{"compound": "BaPtN", "space_group": "P42/mmc", "system": "+4.5% shear strain between [100] and [001]", "method": "GGA-PBEsol", "theoretical band gap [eV]": 0.00}